tetragonal Mn3Co4Al (I4/mmm) by r2SCAN meta-GGA -> rigidity modulus 126 GPa, modulus of elasticity 313 GPa
orthorhombic AgAsS(011) surface (Pnma) by r2SCAN+rVV10 -> E_vac − EF 5.24 eV
ThNi2Si2 (P4/nmm), (111) surface, no spin by r2SCAN meta-GGA -> γ_surf 1.84 J/m^2
orthorhombic CdGaSbS (Pmn21) by r2SCAN+rVV10 -> mass density 5.24 g/cm³, energy relative to the most stable decomposition products 17 meV/atom, atomisation energy per atom 3.04 eV per atom
HgZn4TeSe4 (Imm2) by r2SCAN meta-GGA -> hydrogenic donor binding energy 8.9 meV, effective Bohr radius of a hydrogenic donor 65.9 Å, static permittivity εs in the screened Coulomb potential of a point charge 12.3
cubic Cd32Te32Cl (P-43m), ISPIN = 1 by r2SCAN+rVV10 -> average volume per atom 34.4 Å^3/atom
tetragonal Nb5Se4 (I4/m) by r2SCAN+rVV10 -> particle elongation (Gibbs–Wulff construction) 1.62, equilibrium crystal shape (ECS) flatness 1, relative area of the most exposed facet family in the Wulff construction 41 %, weighted surface energy of the Wulff shape 1.02 J/m^2, nanoparticle formation energy (size 5 nm) -0.659 eV per atom, Wulff shape sphericity Ψ 0.90
NaErCl4 (P2/c), (010) surface by r2SCAN meta-GGA (remark: 4f levels left out) -> ionization potential 7.79 eV
tetragonal Hf5Ru3(001) surface (P4/mmm) by RPBE -> RPBE adsorption energy of CO -3.384 eV
cubic Sr2AlNbO6 (Fm-3m) by r2SCAN+rVV10 -> heat of formation -3.37 eV per atom
orthorhombic LiNdTi2O6 (Pmc21) by r2SCAN meta-GGA -> average volume per atom 11.2 Å^3/atom
Cu2CdGeTe4 (I-42m), (102) surface, slab: large by RPBE (remark: relaxed again to a volume 9% larger than its try's) -> adsorption energy of atomic hydrogen at the GGA-RPBE level -0.25 eV
triclinic Lu24Cu23SbO72 (P-1) by r2SCAN+U (remark: the magnetic order is undecided) -> largest atom-resolved magnetic moment 0.60 μ_B, saturation magnetization 0.02 T
triclinic Co2Ni13 (P-1) by DFT (PBEsol) -> net magnetization 0.76 μB per atom
monoclinic ordered Cu2ZnSn0.875Si0.125S4 (Cm) by r2SCANh -> net magnetization 0.00 μB per atom
Fe6AlSn (P4/mmm) by r2SCAN meta-GGA -> average volume per atom 13.0 Å^3/atom
cubic NbOs(111) surface (Pm-3m) by r2SCAN meta-GGA -> γ_surf 2.25 J/m^2
tetragonal YPdIn5 (P4/mmm) by r2SCAN meta-GGA -> calculated Eg 0.00 eV
triclinic Li4V5O10 (P1) by r2SCAN+U -> net magnetization 0.00 μB per atom
tetragonal Zr4NiP (P4/mcc) by r2SCAN meta-GGA -> B0 131 GPa
tetragonal YCu6Si2 (P4/mmm) by r2SCAN meta-GGA -> average volume per atom 13.8 Å^3/atom
trigonal Mg3HfCu8 (P3m1) by r2SCAN meta-GGA -> mean energy for a set of vacant lattice sites 1.15 eV
orthorhombic Mo7TcS16 (Amm2) by r2SCAN+rVV10 -> heat of formation -0.93 eV per atom
orthorhombic K2MnF8 (Pnma) by r2SCAN+rVV10 (remark: the magnetic order is undecided) -> net magnetization 0.09 μB per atom